DFT results

1. 4H-SiC [P63mc], vanadium (V, which isn't a vacancy) on Si's site next to interstitial H, 4H polytype, charge +1, spin 1/2, on the quasi-cubic site of Si, about C1 symmetry, nucleus: V with 1 H at 1.85 Å, 4 C at 1.89 to 2.19 Å and 3 Si at 2.55 to 2.62 Å, part of the defect and with the most spin: r2SCAN on HSE06 geometries (remark: not checked against measurements) ⁵¹V quadrupolar coupling constant -8.13 MHz